According to one-shot HSE06 on r²SCAN+rVV10 orbitals and geometries, a free-standing (-101) film of 16 cation layers cut from monoclinic (P21/c) ZrO2 (bare) (remark: not checked against measurements) has a surface energy (mean of both faces) of 1.36 J/m2 and an energy relative to the bulk monoclinic (P21/c) phase of 188.2 meV per cation. According to LDA on r²SCAN+rVV10 geometries, a vacuum-separated HfO2 (100) slab containing 6 cation planes and constructed from the non-centrosymmetric orthorhombic structure (space group Pca2_1) (ε_biaxial = +3%, bare slab, polar axis ∥ [001]) (remark: not checked against measurements; it may have no barrier to the lower form; only metastable) has a surface energy (mean of both faces, relative to the equally strained crystal) of 1.75 J/m2, an energy relative to the bulk monoclinic (P21/c) phase without strain of 658.9 meV per cation and a magnitude of the difference between its faces' vacuum levels of 0.00 eV. At the HSE06 on r²SCAN+rVV10 geometries level, a vacuum-separated Hf0.5Zr0.5O2 (010) slab containing 8 cation planes and constructed from the non-centrosymmetric orthorhombic structure (space group Pca2_1) (polar axis [001], Hf planes alternating with Zr planes, O → 2 F substitution at a coverage of 2 per 27 Å² on each surface) (remark: not checked against measurements) shows a surface energy (mean of both faces, relative to the crystal and free HF and H2O at 0 K) of -1.06 J/m2, an energy relative to the bulk monoclinic (P21/c) phase and free HF and H2O at 0 K of -153.9 meV per cation, an energy of the crystal that it was cut from relative to the bulk monoclinic (P21/c) phase of 66.5 meV per cation, an energy change from the bare film (per O replaced by 2 F, taking up HF and giving off H2O, negative if favorable) of -2.397 eV, a magnitude of the difference between its faces' vacuum levels of 0.00 eV and a change in ionisation energy from the bare film (from the bulk band edge, mean of both faces) of 0.15 eV.